[HSE06 on r2SCAN geometries] amorphous In-Ga-Zn oxide (In:Ga:Zn = 1:4:1), O atom (bonded to 2 In, 1 Ga and 1 Zn at 1.87 to 2.34 Å), defect-free, quenched sample 6 (remark: such values missed their lab check; a learned potential made the glass; the sign means little, as η is near 1): quadrupole coupling C_Q of ¹⁷O = 2.73 MHz
[r2SCAN] α-quartz germanium dioxide, Ti replacing Ge, charge 0, atom: O with 1 Ge at 1.74 Å and 1 Ti at 1.81 Å, 1.8 Å from the defect: Bader charge of O (ground state) = -1.19 e, change in the Bader charge of O (from the perfect crystal) = 0.07 e
[RPBE] diffusion of Bi through the fcc Ir lattice (remark: the same calculation in r2SCAN missed its lab check): migration barrier of the pair of substitutional Bi and a vacancy on Ir sites = 2.54 eV
[DD-PBE0 on HSE06 geometries] monoclinic HfO2 in P21/c, Sr on Hf's site next to a vacancy of O, charge -1, spin 1/2, on the O site with 3 Hf at a mean 2.08 Å, about C1 symmetry, nucleus: Hf with 6 O at 2.05 to 2.18 Å, with the most spin: net spin on the atom (in its Voronoi cell) = 0.280 electrons
[HSE06+D3(BJ)] O vacancy near the a-Al2O3/SnO(001) interface, d = 2.8 Å from interface 2 into SnO, NN: 4 Sn (remark: one site in one model; one charge is only metastable; this method missed its lab check): vertical level above valence band of SnO (charge +1 to 0) = 0.44 eV, relaxation energy after the vertical transition (charge +1 to 0) = 0.44 eV, vertical level above valence band of SnO (charge 0 to +1) = -0.36 eV, relaxation energy after the vertical transition (charge 0 to +1) = 0.36 eV, mass-weighted displacement ΔQ between the charge states (+1/0) = 4.2 amu^½ Å
[RPBE] ZrO2 (zirconia) in P4_2/nmc, tetragonal, tetragonal structure, uniaxial tension along [100], other stresses relaxed (remark: not checked against measurements; the functionals may not fail in the same way; in r2SCAN an instability sets in before the peak): engineering tensile strain at the peak stress = 8.1 %
[LAK with a full core hole on r2SCAN geometries] low-density amorphous InGaZnO4 (5.24 g/cm³), O atom (neighbours Zn at 1.95 Å (which has 4 O), Zn at 1.96 Å (3 O), Zn at 2.05 Å (3 O), In at 2.13 Å (5 O); 3.35 Å from the defect) at an O vacancy (charge 0; the missing O was bonded to 1 In and 2 Zn; nearest metals Zn at 1.6 Å, In at 1.8 Å, Zn at 2.1 Å, Zn at 3.8 Å and In at 4.0 Å), broadening of 1 eV, energy axis shifted so the ZnO peak matches experiment (remark: such values missed their lab check; a learned potential made the glass): onset of the O K-edge absorption (where the cross-section reaches 0.25 Mb) = 531.56 eV, centroid of the O K-edge absorption (over 528 to 548 eV) = 538.67 eV, peak energy of the O K-edge absorption (1st of 4 peaks) = 533.7 eV, peak energy of the O K-edge absorption (2nd of 4 peaks) = 538.5 eV, peak energy of the O K-edge absorption (3rd of 4 peaks) = 544.4 eV, peak energy of the O K-edge absorption (4th of 4 peaks) = 547.2 eV
[r2SCAN with HSE06 band edges + a polaron self-interaction correction] Dy2O3 in Ia-3, Ba on Dy's site, on the 8a site with 6 O neighbours at a mean 2.28 Å (remark: a charge may not be stable; this method missed its lab check on levels): zero phonon line (electron capture at charge 0) = 4.35 eV, relaxation energy (electron capture at charge 0) = 1.13 eV, mean phonon energy (electron capture at charge 0) = 49 meV, lower bound on the Huang Rhys factor (electron capture at charge 0) = 23.0, classical barrier to nonradiative capture (electron capture at charge 0) = 2.30 eV, emission width at 300 K (electron capture at charge 0) = 0.64 eV
[PBEsol on r2SCAN+rVV10 geometries] metal-ferroelectric-metal stack of (111)-oriented Pca2_1 Hf0.5Zr0.5O2 and Rh(111) electrodes at zero bias, 6 cation planes thick, ordered alloy, fcc Rh strained to fit the film, abrupt single-domain model, polarization counted from cubic fluorite, with 1 O removed for each outermost cation at its top interface, polarized away from the top interface (remark: not checked against measurements): out-of-plane electric field in the film (negative if it opposes the polarization) = 2.7 MV/cm
[harmonic transition-state theory on RPBE//rev-vdW-DF2] SiH3I(a) → SiH2I(a) + H(a) on CoSi2(110)-Co/Si (remark: it probably has a faster way to split): log10 of the forward rate constant in s⁻¹ (200 °C) = 12.3, log10 of the forward rate constant in s⁻¹ (300 °C) = 12.5, log10 of the forward rate constant in s⁻¹ (400 °C) = 12.6, log10 of the backward rate constant in s⁻¹ (300 °C, per site at unit coverages) = 10.9, log10 of the reaction probability per collision from the gas (300 °C) = -0.1
[r2SCAN+rVV10] Fe(110) surface with an adatom, reaction Fe* + 2 HCl(g) + 2 PMe3(g) → FeCl2(PMe3)2(g) + H2(g) at the added Fe atom (originally bonded to 4 Fe), in-plane supercell area: 1.44 nm2 (remark: not checked against measurements): overall reaction energy per atom removed = -2.80 eV
[LAK on r2SCAN geometries] 3C-SiC:Be (F-43m, 1.56% of Si sites, [Be] = 7.6×10²⁰ cm⁻³), neutral dopants in a periodic supercell, lattice constants fixed at the undoped r2SCAN values, 3m site symmetry, without SOC (remark: not checked against measurements; another form is close in energy, and other methods may prefer it): magnetic moment per dopant = 1.09 μB, magnetic moment on Be = 0.04 μB, magnetic moment on Be's neighbors = 0.42 μB